Simulation summary

| compound | symmetry | functional | result |
|---|---|---|---|
| orthorhombic Cd2NpMoO8 | Cmmm, orthorhombic | r²SCAN+U | avg. Bader charge (Cd) 1.42 e; avg. Bader charge (Np) 2.85 e; avg. Bader charge (Mo) 2.90 e; avg. Bader charge (O) -1.07 e |
| zinc-blende CdSe | F-43m | r²SCAN+rVV10 | avg. Bader charge (Cd) 0.81 e; avg. Bader charge (Se) -0.81 e |
| tetragonal Cu15Nb2V3Se20 | P-42m, tetragonal | r²SCAN | avg. Bader charge (Cu) 0.38 e; avg. Bader charge (Nb) 1.54 e; avg. Bader charge (V) 1.36 e; avg. Bader charge (Se) -0.64 e |
| tetragonal Ba5Gd8Zn4O21 | I4/m, tetragonal | r²SCAN | avg. Bader charge (Ba) 1.54 e; avg. Bader charge (Gd) 2.09 e; avg. Bader charge (Zn) 1.23 e; avg. Bader charge (O) -1.40 e |